First-principles data

PBEsol predicts that Sm3Lu3MoTe2 (#189) has a density of 9.29 g cm⁻³ and a N(EF) of 1.11 per eV per atom.
Experimentally, Mg(ClO4)2(H2O)4 (phase not stated) has a formation enthalpy of -438.6 kcal/mol. r2SCAN+D3 gives Mg(ClO4)2·4H2O (#12) a heat of formation of -0.85 eV per atom.
r2SCAN+U gives CaYMn2O6 (#11) a largest local moment of 3.15 μB, a volume magnetization μ0M of 0.75 T, a Fermi-level spin polarization magnitude of 100 % and an energy by which FM order is favored over the best competing order of 41 meV per magnetic atom.
r2SCAN gives Re5Os2B4 (#166) a compression modulus of 363 GPa.
r2SCAN predicts that BaInSn (#194) has a cell volume per atom of 35.0 A^3/atom.
r2SCAN predicts that Heusler CeAu2In has a heat of formation of -0.73 eV per atom.
Measurements on CaLa2S4 (Th3P4 type, I-43d) find a band gap of 2.7 eV (powder). HSE06 predicts that CaLa2S4 (#122) has a theoretical VBM–CBM gap of 3.06 eV.
r2SCAN predicts that Eu2RhH5 (I4mm) has a G of 29.7 GPa and a tensile modulus of 74 GPa.